DFT results

Crystal	System	Theory	Remark	Result
hydroxylated α-Al₂O₃(0001) surface with 15.3 bridging OH groups per nm²	C atom (in a molecule with no bond to the surface; bonded to H and 2 C; one of 5 alike) of intact adsorbed benzaldehyde, adsorbed at a surface density of 0.73 × 10¹⁴ per cm²	r2SCAN+rVV10	-	length of the C–H bond 1.08 Å; d_min(C–C) 1.39 Å; longest C-C bond distance 1.40 Å; vertical offset Δz from the highest non-H atom of the pre-adsorption surface 3.0 Å
hydroxylated anatase TiO₂(001) at a terminal OH coverage of 4.7 nm⁻²	C atom (bonded to H, C and N; one of 2 alike) of intact adsorbed 1,3-dimethylimidazol-2-ylidene, adsorbed at a surface density of 0.78 × 10¹⁴ per cm²	r2SCAN+rVV10	the real surface's full reconstruction is left out; at best metastable, as a reacted form is lower	length of the C–H bond 1.08 Å; d(C–C) 1.35 Å; length of the C–N bond 1.37 Å; vertical offset Δz from the highest non-H atom of the pre-adsorption surface 3.0 Å
amorphous SiO₂ surface at a coverage of 4.1 OH per nm²	C atom (in C3H7O2V; bonded to 3 H and C; one of 2 alike) of the adsorbed product of the step O-H* + O-VO(OiPr)2* → (O)2VO(OiPr)* + iPrOH (earlier: VO(OiPr)3 binds at O-H and loses OiPr as iPrOH), adsorbed at a surface density of 0.69 × 10¹⁴ per cm²	r2SCAN+rVV10	one small patch, and a learned potential made the glass; the surface is metastable, as it has a lower form; the product may have lower forms	length of the C–H bond 1.09 Å; d(C–C) 1.51 Å; vertical offset Δz from the highest non-H atom of the pre-adsorption surface 2.4 Å
bare, unpassivated (1̄11) surface of the monoclinic polymorph of HfO₂	C atom (bonded to H, 2 C and Co; one of 5 alike) of intact adsorbed CoCp(CO)2, adsorbed at a surface density of 0.76 × 10¹⁴ per cm²	r2SCAN+rVV10	-	length of the C–H bond 1.08 Å; d_min(C–C) 1.41 Å; longest C-C bond distance 1.43 Å; length of the C–Co bond 2.08 Å; vertical offset Δz from the highest non-H atom of the pre-adsorption surface 3.7 Å
pristine Mo(110)	C atom (bonded to 3 H and N) of intact adsorbed MeNH2, adsorbed at a surface density of 0.89 × 10¹⁴ per cm²	r2SCAN+rVV10	-	length of the C–H bond 1.09 Å; length of the C–N bond 1.48 Å; vertical offset Δz from the highest non-H atom of the pre-adsorption surface 3.2 Å
bare, unpassivated (1̄11) surface of the monoclinic polymorph of ZrO₂	C atom (in C12H29N3Ta; bonded to 3 H and C; C-C 1.53 Å) of reacted Ta(NtBu)(NEt2)3 (split into C12H29N3Ta (on O and Zr) and C4H10N (on Zr)), adsorbed at a surface density of 0.56 × 10¹⁴ per cm²	r2SCAN+rVV10	other products may be lower	length of the C–H bond 1.09 Å; vertical offset Δz from the highest non-H atom of the pre-adsorption surface 2.7 Å
pristine Ir(111)	C atom (in C5H7O2; bonded to H and 2 C, and to Ir of the surface) of the adsorbed product of the step Cu(acac)2 → Cu(acac)* + acac*, adsorbed at a surface density of 0.98 × 10¹⁴ per cm²	r2SCAN+rVV10	the product may have lower forms	length of the C–H bond 1.09 Å; d(C–C) 1.47 Å; C(adsorbate)-Ir(surface) bond distance 2.17 Å; vertical offset Δz from the highest non-H atom of the pre-adsorption surface 2.3 Å